Compound	System	Method	Remark	Result
OCCHCO(ads) on Ru(101̄1)	-	r²SCAN+rVV10//rev-vdW-DF2	the same calculation in rev-vdW-DF2 missed its lab check	E_f [H₂O(g)/CH₄(g)/H₂(g) reference] 2.92 eV
adsorbed O atom on C₆H₆-precovered Mo(110), C₆H₆ precoverage 1.1 × 10¹⁴ cm⁻²	slab cell with a surface area of 1.75 nm²	rev-vdW-DF2	this method missed its lab check on clean surfaces	formation energy relative to H₂O(g) and H₂(g) -1.87 eV